| Compound | Space group | Case | Functional | Remark | Result | experiment |
|---|---|---|---|---|---|---|
| Fe$_{5}$Ge$_{2}$ | C2/m | - | DFT (r2SCAN) | - | D$_{calc}$ 8.06 g/cm3; energy relative to competing phases 59 meV atom⁻¹; cohesive energy of the solid 4.45 eV per atom; DOS at the Fermi level 0.52 per eV per atom | - |
| V3WSb4O20 | P2 | - | r2SCAN+rVV10 | - | D$_{calc}$ 5.52 g/cm3; energy relative to competing phases 189 meV atom⁻¹; cohesive energy of the solid 5.08 eV per atom; DOS at the Fermi level 0.11 per eV per atom | - |
| Pt$_{3}$Ge$_{4}$ | R$\bar{3}$m | - | DFT (r2SCAN) | - | atomic volume 17.6 Å^3/atom | - |
| MnFeCo$_{14}$ | Cmmm | - | DFT (r2SCAN) | - | maximum local magnetic moment 3.34 μ_B; magnetization 2.16 T; magnitude of the spin polarization at the Fermi level 64 %; min(E$_{non}$-FM) − E$_{FM}$ 71 meV per magnetic atom | - |
| CaGeN | R-3m | - | hybrid DFT (HSE06) | - | calculated energy band gap 0.11 eV | - |
| D019 WIr3 | P63/mmc | (10-13) surface | DFT (PBEsol) | - | surface energy 3.37 J/m2 | - |
| SrSi6N8 | Imm2 | - | DFT (r2SCAN) | - | ΔH$_{f}$ -1.29 eV per atom | - |
| FeCo$_{8}$(301) surface | I4/mmm | - | DFT (r2SCAN) | on (301), nearest to Co | E$_{a}$(H$_{2}$(g) dissociative adsorption, r2SCAN) 0.022 eV | - |
| HgGe2O5 | P-1 | (001) surface | DFT (r2SCAN) | may be polar | surface energy 1.70 J/m2 | - |
| zircon lutetium orthovanadate | - | - | hybrid DFT (HSE06) | - | calculated smallest valence-to-conduction band separation at the same k-point 4.48 eV; calculated SOC-corrected band gap 4.48 eV | band gap = 3.8 eV (single crystal) |
| Ni$_{6}$Si$_{2}$B(11$\bar{2}$1) surface | P$\bar{6}$2m | - | the study of adsorption in HSE06+D4 (starting from r2SCAN's structures) | - | Cl* adsorption energy ΔE$_{ads}$ (hybrid DFT, HSE06+D4) -1.74 eV | - |
| ZnZrCl6 | P-31c | - | r2SCAN+rVV10 | - | shear modulus 10 GPa; Young's modulus 24 GPa | - |
| HfTiC$_{2}$ | R$\bar{3}$m | start: r²SCAN | G₀W₀@r2SCAN | - | quasiparticle residue Z$_{F}$ at the Fermi surface in G₀W₀ starting from r2SCAN 0.71; G0W0 band narrowing at the Fermi level (r2SCAN starting point) -3 %; r2SCAN+G0W0 occupied QP bandwidth 6.12 eV | - |
| Sc$_{2}$Mn$_{4}$Al$_{3}$C$_{3}$ | C2/c | - | r2SCAN+rVV10 | - | atomic volume 12.4 Å^3/atom | - |
| BaYCuS$_{3}$ | Cmcm | - | hybrid DFT (HSE06) | - | atomic volume 23.2 Å^3/atom | - |
| X2-Sc2SiO5 | C2/c | - | DFT (r2SCAN) | - | separation between the STH level and the top of the valence band 2.33 eV; self-trapping energy E$_{ST}$ of a hole 0.933 eV | - |
| Gd$_{3}$ScTa$_{12}$O$_{36}$(130) surface | Cm | - | DFT (r2SCAN) | - | surface energy 1.34 J/m2 | - |
| PdRh2Se4 | Fd-3m | - | DFT (r2SCAN) | - | atomic volume 20.1 Å^3/atom | - |
| Sc$_{2}$GeS | R$\bar{3}$m | - | DFT (r2SCAN) | - | D$_{calc}$ 4.15 g/cm3; energy relative to competing phases 24 meV atom⁻¹; cohesive energy of the solid 5.23 eV per atom; DOS at the Fermi level 0.20 per eV per atom | - |
| Sr$_{3}$Ni$_{4}$As$_{4}$ | Immm | - | r2SCAN+rVV10 | - | lowest E$_{f}$ (antisite pair) 1.29 eV | - |
| ScHfB$_{4}$ | Pmmm | - | DFT (r2SCAN) | - | atomic volume 9.9 Å^3/atom | - |
| HfNi$_{2}$Si$_{3}$(116) surface | I4/mmm | NSP calculation | DFT (r2SCAN) | - | surface energy 2.01 J/m2 | - |
| BiIn$_{3}$Te$_{2}$ | I4/mmm | pair: Bi Te | PET-MAD, in a cluster expansion on structures that the potential relaxed and DFT didn't | - | anti-site defect concentration at T = 1000 K (MLIP-trained CE) 66.7 %; chemical ordering energy from a cluster expansion fitted to a machine-learning potential 12 meV atom⁻¹ | - |
| hexavanadium tridecaoxide (V$_{6}$O$_{13}$) | Cm | (001) face | r2SCAN+U | - | surface energy 0.44 J/m2 | - |